Computed values

crystal, system, method, remark, "Ga 1s binding energy shift in the initial-state approximation, relative to the Ga mean in the pristine film [eV]", initial-state Ga 1s core-level shift (CLS) from the same atom's binding energy in the pristine structure [eV]
"InGaZnO4 (amorphous, quench rate = 270 K/ps)", "Ga atom (bonded to 4 O; 2.54 Å from the defect) at interstitial H (charge -1; as H on metal; nearest metals Ga at 1.7 Å, In at 2.3 Å, Ga at 2.5 Å, Ga at 2.6 Å and Zn at 3.1 Å)", DFT (r2SCAN), "not checked against measurements; a learned potential made the glass; usually not the lowest form at this charge; without the cell's charged background, about 0.2 eV higher per unit of positive charge; with the core hole its sign may differ", -0.01, -0.18